Ni4N3 [I4/mmm, #139]
functional: SevenNet-l3i5 (machine-learned potential)
atomic volume: 9.0 A^3/atom

V3Nb3Ge2Si [P-62m, #189], ferromagnetic order
functional: DFT (r2SCAN)
atomic volume: 15.3 A^3/atom

CsSe3 [P-1], +2.4% uniaxial strain along [001], other dimensions held
functional: DFT (r2SCAN)
mean nearest-neighbour (NN) spacing: 2.692 Å
minimum distance from Se to its nearest neighbors: 2.327 Å
longest Se–neighbour distance in the first coordination sphere: 2.389 Å

Li3PtPd8 [R-3m, #166]
functional: DFT-PBEsol
DOS within ~0.4 eV of E_F: 0.698 states/eV per atom
G_Hill: 42.98 GPa
Hill Young's modulus E_H: 115.7 GPa
elastic constant C11: 193.1 GPa
elastic constant C12: 82.85 GPa
elastic constant C13: 82.22 GPa

PbMnZnF6 [P312, #149], using the BaMnZnF6 cell parameters
functional: DFT-PBEsol
magnetization M: 0.56 μ_B/atom

CsRbLi2SnO4 [P-1]
functional: DFT (r2SCAN)
crystallographic density D_x: 4.484 g cm⁻³
mean nearest-neighbour (NN) spacing: 2.145 Å
unit-cell edge length a: 5.898 Å
lattice parameter b: 5.916 Å
c lattice constant: 9.281 Å
⟨d⟩ from the Sn site to its 4 NNs: 1.973 Å

HfZrS3Te [P3m1]
functional: r2SCAN+rVV10
ΔE_f: -1.65 eV per atom

AlB6N7 [R3, #146]
functional: r2SCANh
calculated band gap E_g: 5.31 eV

CsNbCl6 [F-43m]
functional: hybrid DFT (HSE06)
calculated minimum direct energy gap: 3.544 eV
G_Hill: 1.36 GPa
Hill Young's modulus E_H: 3.71 GPa
elastic constant C11: 5.54 GPa
elastic constant C12: 3.78 GPa
elastic constant C44: 1.84 GPa

Pt2NiAl3 [Fmmm, #69]
functional: DFT (r2SCAN)
atomic volume: 16.5 A^3/atom

WMo3S4Te4 [P-6m2], +2.25% shear strain between [11-20] and [1-100]
functional: BEEF-vdW
strain energy: 1.163 meV atom⁻¹
shearing stress: 1.013 GPa

ordered Ta0.5Nb0.5VSe3 [R3, #146]
functional: DFT-PBEsol
remark: doubtful
largest atomic spin magnetic moment: 1.377 Bohr magnetons

Hf5ZrAlAs2 [Amm2, #38]
functional: DFT (r2SCAN)
atomic volume: 19.6 A^3/atom

Pb5Si4C3 [Pm, #6]
functional: hybrid DFT (HSE06)
calculated band gap E_g: 0.00 eV

VClBr3 [Pmn21, #31], pressurized to 1.5 GPa
functional: r2SCAN+D3(BJ)
magnetization M: 0.20 μ_B/atom

Tl2CuAuI6 [I4/mmm], on the lattice of Cs2CuAuI6
functional: hybrid DFT (HSE06)
mean nearest-neighbour (NN) spacing: 2.911 Å
⟨d⟩ from the Tl site to its 12 NNs: 4.268 Å